Cadmium replacing aluminum in rhombohedral perovskite LaAlO₃ (sublattice concentration 1/8) was studied in AM05, where its net magnetic moment of the simulation cell (spin only) equals 0.998 μ_B and its maximum local spin moment equals 0.106 μ_B.

A neutral yttrium monovacancy in monoclinic Y₂GeSiO₇ [Cm] (supercell size: 33 atoms) was studied in PBE, where its net magnetic moment of the simulation cell (spin only) equals 2.997 μ_B and its maximum local spin moment equals 0.454 μ_B.

Br substituting for S (site 1 of 3) in Rb2GeS3 [C2/m] (5.56% Br) was studied in PBE+D3, where its net magnetic moment of the simulation cell (spin only) equals 1 μ_B and its maximum local spin moment equals 0.312 μ_B.

A neutral phosphorus monovacancy in a sheet of FePTe₃ (supercell size: 30 atoms) was studied in PBE (remark: doubtful: the moment doesn't fit the electron count, so bands are partly filled on this k-mesh), where its net magnetic moment of the simulation cell (spin only) equals 3.231 μ_B and its maximum local spin moment equals 0.606 μ_B.

Within LDA, nitrogen replacing oxygen (site 4 of 4) in orthorhombic ZnSiO₃ [Imm2] (N doping level: 5.56%) is found to have a net magnetic moment of the simulation cell (spin only) of 1 μ_B and a maximum local spin moment of 0.449 μ_B.

A neutral O vacancy (1-fold site) in α-VSO5 [P4/n] (28-atom cell) was studied in LDA, where its net magnetic moment of the simulation cell (spin only) equals 6 μ_B and its maximum local spin moment equals 2.163 μ_B.

Within PBEsol, arsenic replacing oxygen in rhombohedral LiInO₂ [R-3m] (sublattice concentration 1/14) is found to have a net magnetic moment of the simulation cell (spin only) of 1 μ_B and a maximum local spin moment of 0.265 μ_B.

A neutral aluminum monovacancy (site 1 of 2) in trigonal InAl₂BP₄ [P3m1] (supercell size: 32 atoms) was studied in revPBE (remark: doubtful: the moment doesn't fit the electron count, so bands are partly filled on this k-mesh), where its net magnetic moment of the simulation cell (spin only) equals 0.778 μ_B and its maximum local spin moment equals 0.069 μ_B.

A neutral oxygen monovacancy (site 3 of 4) in monoclinic LiNiP₂O₇ [C2] (supercell size: 33 atoms) was studied in HSE06, where its net magnetic moment of the simulation cell (spin only) equals 5 μ_B and its maximum local spin moment equals 1.693 μ_B.

Within r2SCAN, indium replacing tin (site 1 of 2) in orthorhombic MgZnSn₄O₁₀ [Amm2] (sublattice concentration 1/12) (remark: doubtful) is found to have a net magnetic moment of the simulation cell (spin only) of 1 μ_B.

Within LDA, a neutral phosphorus-on-gallium antisite in rhombohedral In₂GaAlP₄ [R3m] (supercell size: 32 atoms) (remark: doubtful) is found to have a net magnetic moment of the simulation cell (spin only) of 0.082 μ_B.

Within PBE, a neutral yttrium monovacancy (6-fold site) in hexagonal Y₂SSe₂ [P-6m2] (35-atom supercell, -1% in-plane biaxial strain, (0001)-oriented in the ordered crystal's frame) (remark: doubtful) is found to have a net magnetic moment of the simulation cell (spin only) of 1.049 μ_B.

Nitrogen replacing oxygen (next to 2 Ta) in monoclinic TaNbO₅ [Pm] (sublattice concentration 1/20) was studied in LDA, where its net magnetic moment of the simulation cell (spin only) equals 1 μ_B and its maximum local spin moment equals 0.489 μ_B.

Sb substituting for Se in Mg2Cd2S3Se [Cmmm] (under -1% of biaxial strain in the (010) plane ({001} on the underlying tetragonal axes), 1 in 4) was studied in PBE (remark: doubtful: the moment doesn't fit the electron count, so bands are partly filled on this k-mesh), where its net magnetic moment of the simulation cell (spin only) equals 0.587 μ_B and its maximum local spin moment equals 0.112 μ_B.

Cadmium replacing aluminum in rhombohedral YAlO₃ [R-3c] (Cd doping level: 12.5%) was studied in PBE, where its net magnetic moment of the simulation cell (spin only) equals 1 μ_B and its maximum local spin moment equals 0.109 μ_B.

A neutral nitrogen monovacancy (site 4 of 8) in monoclinic SnGe₃Si₂N₈ [Pm] (supercell size: 28 atoms) was studied in BLYP+D3 (remark: doubtful), where its net magnetic moment of the simulation cell (spin only) equals 0.498 μ_B and its maximum local spin moment equals 0.138 μ_B.

Iron replacing zinc in orthorhombic MgCdZn₂O₄ [Amm2] (Fe doping level: 25%) was studied in mBJ, where its net magnetic moment of the simulation cell (spin only) equals 4 μ_B and its maximum local spin moment equals 3.621 μ_B.

Within LDA, zirconium replacing aluminum (4-fold site) in theta-Al₂O₃ (sublattice concentration 1/12) is found to have a net magnetic moment of the simulation cell (spin only) of 0.999 μ_B.

Within PBE+D3(BJ), a neutral rubidium monovacancy (next to 4 F and 2 H) in tetragonal Rb₃KH₂F₂ [I4/mmm] (supercell size: 32 atoms) (remark: doubtful: the moment doesn't fit the electron count, so bands are partly filled on this k-mesh) is found to have a net magnetic moment of the simulation cell (spin only) of 0.750 μ_B and a maximum local spin moment of 0.064 μ_B.

A neutral gallium monovacancy in monoclinic Cu₂InGaO₄ [C2/m] (supercell size: 32 atoms) was studied in PBEsol, where its net magnetic moment of the simulation cell (spin only) equals 3 μ_B and its maximum local spin moment equals 0.243 μ_B.

Within PBEsol, titanium replacing niobium in rhombohedral Li₂TaNbO₆ [R3] (sublattice concentration 1/4) (remark: doubtful) is found to have a net magnetic moment of the simulation cell (spin only) of 0.999 μ_B and a maximum local spin moment of 0.101 μ_B.

Neutral interstitial molybdenum in orthorhombic TaMo₂ReS₈ [Pmm2] (supercell size: 24 atoms) was studied in r2SCAN (remark: doubtful), where its net magnetic moment of the simulation cell (spin only) equals 0.419 μ_B and its maximum local spin moment equals 0.172 μ_B.

Within PBEsol, copper replacing cobalt in B20 CoGe (Cu doping level: 12.5%) is found to have a net magnetic moment of the simulation cell (spin only) of 0.000 μ_B and a maximum local spin moment of 0.000 μ_B.

A neutral germanium monovacancy (next to 6 Br) in trigonal Ge₃Br₂I₄ [P-3m1] (supercell size: 36 atoms) was studied in rev-vdW-DF2 (remark: doubtful: the moment doesn't fit the electron count, so bands are partly filled on this k-mesh), where its net magnetic moment of the simulation cell (spin only) equals 0.706 μ_B and its maximum local spin moment equals 0.055 μ_B.

A neutral oxygen monovacancy (site 6 of 8) in monoclinic Hf₂TiVO₈ [Pm] (supercell size: 24 atoms) was studied in PBEsol, where its net magnetic moment of the simulation cell (spin only) equals 2 μ_B and its maximum local spin moment equals 0.698 μ_B.

A neutral cadmium monovacancy in zinc blende CdSe [F-43m] (supercell size: 32 atoms) was studied in PBE (remark: doubtful), where its net magnetic moment of the simulation cell (spin only) equals 0.206 μ_B and its maximum local spin moment equals 0.020 μ_B.

A neutral antimony monovacancy in monoclinic Al₃PAsSb [Cm] (supercell size: 36 atoms) was studied in SCAN, where its net magnetic moment of the simulation cell (spin only) equals 1 μ_B and its maximum local spin moment equals 0.118 μ_B.

Within PBE, a neutral N vacancy in Al3InN4 [P-43m] (32-atom cell) (remark: doubtful: the moment doesn't fit the electron count, so bands are partly filled on this k-mesh) is found to have a net magnetic moment of the simulation cell (spin only) of 0.599 μ_B and a maximum local spin moment of 0.030 μ_B.

Within LDA, a neutral selenium monovacancy in trigonal HfSSe [P-3m1] (supercell size: 24 atoms) (remark: doubtful: the moment doesn't fit the electron count, so bands are partly filled on this k-mesh) is found to have a net magnetic moment of the simulation cell (spin only) of 1.452 μ_B and a maximum local spin moment of 0.173 μ_B.

Within PBE+D3, a neutral carbon monovacancy in cubic Sn₃SiC₄ [P-43m] (supercell size: 32 atoms) (remark: doubtful: the moment doesn't fit the electron count, so bands are partly filled on this k-mesh) is found to have a net magnetic moment of the simulation cell (spin only) of 0.672 μ_B and a maximum local spin moment of 0.105 μ_B.

Within PBE, cadmium replacing gallium in trigonal Cu₂GaAlO₄ [P-3m1] (sublattice concentration 1/4) is found to have a net magnetic moment of the simulation cell (spin only) of 1 μ_B and a maximum local spin moment of 0.092 μ_B.

Silicon replacing gallium (site 3 of 4) in trigonal Ga₄Se₃S [P3m1] (Si doping level: 25%) was studied in LDA (remark: doubtful), where its net magnetic moment of the simulation cell (spin only) equals 0.204 μ_B and its maximum local spin moment equals 0.035 μ_B.